scalar-relativistic r2SCAN predicts that a pair of neutral Cs and Au atoms in vacuum (putative electronic ground state) has an ε_HOMO(R = 0.9 Å) of -3.07 eV, an ε_HOMO(R = 1 Å) of -3.15 eV, an ε_HOMO(R = 1.1 Å) of -3.19 eV, an ε_HOMO(R = 1.2 Å) of -3.20 eV, an ε_HOMO(R = 1.3 Å) of -3.21 eV and an ε_HOMO(R = 1.4 Å) of -3.22 eV.